First-principles data

| formula | space group | system | method | remark | result |
|---|---|---|---|---|---|
| gaseous InBr3(NHMe2)⁺ | - | doublet, in loosely held pieces, cation of: tribromo(dimethylamine)indium | ωB97X-D3(BJ) | - | minimum In-Br distance 2.380 angstrom; indium–nitrogen distance 4.184 angstrom |
| the gas-phase reaction AlMe2(OiPr) + HF → AlMeF(OiPr) + CH4 | - | - | ωB97M-V//PBE0-D3(BJ) | - | ΔrH(298 K) -188.8 kJ mol⁻¹; reaction free energy at 298 K and 1 bar -184 kJ mol⁻¹; reaction free energy at 500 K and 1 bar -181 kJ mol⁻¹; reaction free energy at 700 K and 1 bar -177 kJ mol⁻¹ |
| polar o-phase (Pca21) Hf0.5Zr0.5O2 (101) film with 12 layers of metal ions and vacuum on both sides | - | spontaneous polarization along c, Hf/Zr/Hf/Zr plane sequence, bare slab | one-shot HSE06 on r²SCAN+rVV10 orbitals and geometries | not checked against measurements; it may have no barrier to the lower form; only metastable; the k-mesh can miss a band edge | EA (bulk band edge, positive polar face) 0.01 eV; EA (bulk band edge, negative polar face) 3.37 eV |
| amorphous SiO2 with 4.1 Si-CH3 per nm² | - | Al atom (bonded to 3 C, and to O of the surface) of intact adsorbed AlEt3, coverage 0.69 per nm² | HSE06 ΔSCF on r²SCAN+rVV10 geometries | not checked against measurements; one small patch, and a learned potential made the glass; at best metastable, as a reacted form is lower | Al 2p3/2 binding energy shift with respect to Al bound to 3 C in gas-phase triethylaluminum -1.96 eV |
| gas-phase reaction Mo(MeCp)(CO)2(NO) + C6H5OH → Mo(OC6H5)(CO)2(NO) + MeCpH | - | second reactant: a molecular model of a phenolic hydroxyl; surface modeled: an oxidised carbon mask, or a resist; MeCpH: 1-methylcyclopentadiene | r²SCAN-D4//ωB97X-D3(BJ) | not checked against measurements; the saddle lies below the separated products | enthalpy barrier at 298 K with respect to the free reactants on the singlet potential energy surface 92.3 kJ mol⁻¹ |
| dissociative electron ionisation of an isolated CFCl molecule giving neutral CF, Cl⁺ and 2 outgoing electrons | - | - | r²SCAN-D4//ωB97X-D3(BJ) | - | thermochemical threshold at 0 K 16.52 eV |
| zinc blende AlN with La on 16.7% of the cation sites | - | stress-free, one quasi-random Al40La8N48 cell | r2SCAN meta-GGA | not checked against measurements | energy difference from the wurtzite phase, E − E_wurtzite -53.0 meV per formula unit |
| Ru(0001), with a quarter layer of O in hcp hollows (2×2) | - | Si atom (in SiH; bonded to H, and to 3 Ru of the surface) of reacted SiH4 (split into SiH2 (on Ru) and 2 × H (on Ru)), coverage 0.99 per nm² | r²SCAN ΔSCF on r²SCAN+rVV10 geometries | its lab check passed, but had no case like this; other products may be lower | E_B(Si 2p3/2) (E_F = 0, calibrated to one experimental line) 99.46 eV |
| TiN(111), with a full layer of O in the places of the next N, after adsorbing 12.9 Cl per nm² | - | surface unit cell of 0.93 nm² | r²SCAN+rVV10 | a rebuilt layer, which a real surface needn't reach | average Bader charge, before surface modification, on surface Ti atoms that receive 1 added Cl 2.09 e; post-modification mean Bader charge of surface Ti bound to 1 added Cl 2.12 e; mean length of the intact back bonds to N, O before the modification (surface Ti bonded to 1 Cl of the added atoms) 2.058 Å; mean length of the intact back bonds to N, O after the modification (surface Ti bonded to 1 Cl of the added atoms) 2.091 Å |
| amorphous InGaZnO4 with 6.9 OH/nm² | - | reaction O-H* + In(acac)3 → O-In(acac)2* + Hacac (first ligand exchange), surface cell area 1.16 nm² | r²SCAN+rVV10 | crowded by its periodic images; one patch of a glass that a learned potential made | ZPE contribution to the surface reaction barrier E_a, referenced to the adsorbed reactant -0.03 eV; ZPE correction to the transition state energy, referenced to the separated reactants -0.04 eV |
| h-BN-like Al0.75Sc0.25N with 8.33% Y substitution on the cation sublattice, layers constrained to be planar | - | lattice-matched in plane to wurtzite (0001), biaxially strained by -1%, one SQS supercell (Al32Sc12Y4N48) | r²SCAN+rVV10 | not checked against measurements | a-axis lattice parameter 3.251 angstrom; unit-cell parameter c 4.623 angstrom |
| the gas-phase ion-pair formation e⁻ + GaCl2(OMe) → GaCl2⁻ + OCH3⁺ (rearranged) + e⁻ | - | - | CCSD(T)//ωB97X-D3(BJ) | not checked against measurements | thermochemical threshold at 0 K 7.85 eV |
| In-substitutional Be in freestanding ML InSe | - | - | HSE06 hybrid DFT | such sites, shapes and spins missed their lab check | total magnetic moment (spin only) in charge state -1 0.0 Bohr magnetons; d_min(Be–Se) in charge state -1 2.28 angstrom; net Bader charge of Be in the -1 charge state 1.53 e |
| the gas-phase oxidative addition IrCl(CO)3 + SiH4 → IrH(SiH3)Cl(CO)3 | - | - | ωB97M-V//ωB97X-D3(BJ) | this method missed its lab check on activation energies | enthalpy barrier at 298 K with respect to the free reactants on the singlet potential energy surface 13.4 kJ mol⁻¹ |
| CH3CCH surface species on a RuAl(100) slab with aluminum termination | - | - | detailed balance with unit sticking on r²SCAN+rVV10//rev-vdW-DF2 | the same calculation in rev-vdW-DF2 missed its lab check on binding energies; the program warned about an electronic state | log10 of the rate constant for desorption in s⁻¹ at 200 °C 1.2; log10 of the rate constant for desorption in s⁻¹ at 300 °C 3.9; log10 of the rate constant for desorption in s⁻¹ at 400 °C 5.8 |
| the aqueous conversion of [Ti(C3H6NO3)(OH)3(H2O)] (distorted octahedral, singlet, ligand bound by 1 amine N and 1 carboxyl O, protonated at alcohol O) to [Ti(C3H5NO3)(OH)2(H2O)] (octahedral, singlet, ligand bound by 1 alcohol O, 1 amine N and 1 carboxyl O) | - | balanced by liquid water; ligand, in any protonation state: L-serinate | r²SCAN-D4/SMD//B3LYP-D4 with no outer waters | not checked against measurements | change in standard Gibbs free energy at 25 °C 0.6 kJ mol⁻¹ |
| SiMe3(NEt2) adsorbed on hydroxylated monoclinic ZrO2(-111), with 4.5 bridging OH per nm² | - | not dissociated, surface concentration 0.75E14 cm-2 | r²SCAN+rVV10 | - | shortest hydrogen bond donated by surface O-H groups, H···N distance 1.74 angstrom; largest change in silicon-nitrogen bond length on adsorption 0.039 angstrom; largest change in carbon-nitrogen bond length on adsorption 0.016 angstrom |
| sinoite (Si2N2O) | - | vacant O site neighboring substitutional Al on the Si site, C1 geometry, q = +1 | HSE06 at r²SCAN's lattice | - | mean Al–N distance (defect Al to 3 N neighbours) 1.753 angstrom |
| native oxide of molybdenum, modeled as amorphous MoO3 with 4.1 OH per nm² | - | reaction O-H* + Hf(NMe2)4 → O-Hf(NMe2)3* + HNMe2 (Hf(NMe2)4 = tetrakis(dimethylamido)hafnium) at a full inhibitor layer of (dimethylamino)trimethylsilane (bound by SiMe3(NMe2) + H* → SiC3H9* + C2H7N; 2.7 per nm²), A = 1.46 nm², P = 10 Pa | transition-state theory on optB88-vdW//r²SCAN+rVV10 | not checked against measurements; a surface atom is drawn up, over an unknown barrier; from a constrained structure, not a true saddle; may be too low, as electrons probably enter the slab's coarsely sampled conduction band; one patch of a glass that a learned potential made; the top may be a constrained point on the way into the layer; with estimated vibrations | lg(r_net / s⁻¹) per site, competing pathways excluded, T = 150 °C -1.8; lg(r_net / s⁻¹) per site, competing pathways excluded, T = 250 °C -2.2; lg(r_net / s⁻¹) per site, competing pathways excluded, T = 350 °C -2.4 |
| B19 IrMo | - | short axis b, intermediate axis a, long axis c | PBEsol + Boltzmann transport with electron-phonon scattering | the same calculation in r2SCAN missed its lab check | ρ_a(295 K), phonon-limited 9.51 μΩ·cm; ρ_ph along the b axis at 295 K 9.83 μΩ·cm; ρ_c(295 K), phonon-limited 10.3 μΩ·cm; phonon-limited ρ (295 K, from direction-averaged σ) 9.86 μΩ·cm; phonon-limited electron mean free path at 295 K, calculated as ρλ divided by the phonon-limited resistivity 6.92 nm |
| gaseous GeH2F | - | name: fluorogermyl radical | CCSD(T)//ωB97X-D3(BJ) | not checked against measurements | vertical IP 9.29 eV; AIE 8.23 eV; vertical first electron affinity 1.38 eV; EA_adiab 2.03 eV; negative-ion vertical detachment energy 2.61 eV |
| amorphous SiO2 on an amorphous InGaZnO4 substrate (structural model 2) | - | O atom (bonded to 1 Si at 1.61 Å and 2 In at 2.17 to 2.22 Å; 0.5 Å into the amorphous InGaZnO4 from the interface) in a stack | HSE06 ΔSCF | atoms' shifts narrowly missed their lab check; one small model of the interface | oxygen 1s binding energy minus its average over the interior of the amorphous InGaZnO4 layer 0.87 eV |
| AlH2(dmap) adsorbed on Al-terminated θ-CuAl2(001) | - | dmap: 1-dimethylamino-2-propoxide | detailed balance with unit sticking on optB88-vdW//rev-vdW-DF2 | the same calculation in rev-vdW-DF2 missed its lab check on binding energies | log10 of the rate constant for desorption in s⁻¹ at 200 °C -4.7; log10 of the rate constant for desorption in s⁻¹ at 300 °C -0.6; log10 of the rate constant for desorption in s⁻¹ at 400 °C 2.2 |
| zinc-blende GaP | F-43m | Si migration by the vacancy mechanism, path: the lowest for long-range travel, on Ga's site, paired with a vacancy of Ga, charge -2 | HSE06 hybrid DFT | not checked against measurements | activation energy for migration 2.63 eV; pressure derivative of the migration barrier, dE_m/dP -2.1 Å3; strain derivative of the migration barrier for biaxial strain in the (001) plane (tensile positive), minimum over orientations -45 meV/%; strain derivative of the migration barrier for biaxial strain in the (001) plane (tensile positive), maximum over orientations 130 meV/%; lowest (signed) strain coefficient of the migration energy among orientations, under uniaxial tension along [110] -30 meV/%; largest (most positive) strain coefficient of the migration energy among orientations, under uniaxial tension along [110] 70 meV/% |
| lithium interstitial embedded in the layer of an unsupported 2H-MoTe2 monolayer | - | - | r²SCAN+rVV10 | - | thermodynamically stable charge state with the Fermi level at mid-gap 0.00 e |
| Na at an Ta site in a-Ta50C25N25 | - | average over sites | PBEsol on r²SCAN geometries | not checked against measurements; a learned potential made the glass | substitution energy relative to bulk Na and bulk Ta 2.67 eV |
| amorphous In-Ga-Zn oxide (In:Ga:Zn = 1:3:2) | - | O atom (bonded to 3 Ga at 1.80 to 1.93 Å), defect-free, quenched sample 7 | r²SCAN with semicore states | such values missed their lab check; a learned potential made the glass | ¹⁷O C_Q 4.97 MHz |
| the reaction SiHBr* → SiBr* + H* on Si-terminated tetragonal WSi2(112) | - | - | harmonic transition-state theory on r²SCAN+rVV10//rev-vdW-DF2 | the same calculation in rev-vdW-DF2 missed its lab check on barriers; the surface itself rearranges; the barrier may be too low, as DFT didn't follow the whole path | log10 of the forward rate constant in s⁻¹ at 200 °C 6.3; log10 of the forward rate constant in s⁻¹ at 300 °C 7.4; log10 of the forward rate constant in s⁻¹ at 400 °C 8.3 |
| gaseous Ru(PMe3) | - | name: (trimethylphosphine)ruthenium | binary-encounter-Bethe (BEB) theory on Hartree-Fock orbitals with an ωB97M-V threshold | not checked against measurements; Hartree-Fock's electronic state may differ from DFT's | peak electron-impact total ionization cross section (TICS) 17.8 Å²; position of the maximum in the electron ionisation cross-section 68 eV |
| indium zinc oxide (amorphous, 1 In per 3 Zn) | - | O atom (bonded to 1 In and 3 Zn at 1.95 to 2.15 Å), non-defective cell, melt-quench realization 2 | r2SCAN meta-GGA | such values missed their lab check; a learned potential made the glass | ¹⁷O C_Q 2.88 MHz; EFG tensor asymmetry 0.75 |
| free-standing (100) slab of tetragonal (P42/nmc) HfO2 with 8 cation layers | - | indices for (a, b, c) = (3.6, 3.6, 5.2) Å, 1 H2O(ads) per 37 Å² on each side | PBEsol on r²SCAN+rVV10 geometries | not checked against measurements | E(parent bulk) − E(monoclinic P21/c bulk) 134.8 meV per cation |
| gas-phase dissociation Si(nBu)Cl2 → SiCl2 + nBu | - | - | ωB97M-V//ωB97X-D3(BJ) | not checked against measurements | ΔE_diss(0 K) 1.79 eV |